Computed values

Crystal, System, Functional, Remark, Net s spin on the atom (in its PAW sphere) [electrons], Net p spin on the atom (in its PAW sphere) [electrons]
amorphous phase of InGaZnO₄ (3 K/ps quench), "O atom (neighbours Ga at 1.84 Å (which has 4 O), Zn at 1.99 Å (4 O), Zn at 2.07 Å (5 O), Zn at 2.31 Å (5 O); 2.62 Å from the defect) at interstitial H (charge 0; as H on metal; nearest metals Zn at 1.7 Å, Ga at 2.1 Å, Ga at 2.6 Å, In at 2.9 Å and In at 3.3 Å)", HSE06 on r2SCAN geometries, a learned potential made the glass; the structure isn't a minimum in HSE06; this form is never the stable one in HSE06, 0.003, 0.079